Calculated properties

PBEsol predicts that orthorhombic HfSi2GeO8 (space group Immm) has a calculated band gap of 2.44 eV.